At the SevenNet-0 (machine-learned potential) level, MnIr₂Ga (P4/mmm) (remark: doubtful: it relaxed to a cell whose proportions differ from the given one's by over 8%) shows a lowest optical phonon at the zone centre (negative if imaginary) of 76.25 cm⁻¹.
At the PET-MAD-S 1.6+D3(BJ) (machine-learned potential) level, ordered Mg₀.₂₅Cd₀.₂₅Zn₀.₅S (P4̄2m) shows a lowest optical phonon at the zone centre (negative if imaginary) of 70.19 cm⁻¹, a mean lattice thermal conductivity at 300 K of 11.47 W/(m K), a lattice thermal conductivity across the c axis at 300 K of 11.46 W/(m K), a lattice thermal conductivity along the c axis at 300 K of 11.51 W/(m K) and a mean lattice thermal conductivity at 300 K with a single isotope of each element of 12.06 W/(m K).
At the PET-MAD-S 1.6 (machine-learned potential) level, InGa2BAs4 (R3m) shows a lowest optical phonon at the zone centre (negative if imaginary) of 43.41 cm⁻¹.
At the rVV10 level, GaBrI₂ (C2/m) (at 1.5 gigapascals) shows a lowest optical phonon at the zone centre (negative if imaginary) of 29.03 cm⁻¹.
According to PET-OMat-S+D3(BJ) (machine-learned potential), Li₂TeIBr₅ (Cm) (+1% strain applied along the [100] axis) has a lowest optical phonon at the zone centre (negative if imaginary) of 59.53 cm⁻¹.
At the PET-OMAD-S+D3(BJ) (machine-learned potential) level, Mo2S2SeTe (Cm) (+2% biaxial strain in the (100) plane) shows a lowest optical phonon at the zone centre (negative if imaginary) of 127.6 cm⁻¹.
At the MACE-MPA-0 (machine-learned potential) level, SrCO₃ (R3m) (+1% strain applied along the [11̄00] axis) shows a lowest optical phonon at the zone centre (negative if imaginary) of 52.39 cm⁻¹.
At the r2SCAN level, MgZn₂O₃ (P6₃mc) shows a lowest optical phonon at the zone centre (negative if imaginary) of 56.65 cm⁻¹, a mean lattice thermal conductivity at 300 K of 34.93 W/(m K), a lattice thermal conductivity across the c axis at 300 K of 40.16 W/(m K), a lattice thermal conductivity along the c axis at 300 K of 24.47 W/(m K) and a mean lattice thermal conductivity at 300 K with a single isotope of each element of 37.87 W/(m K).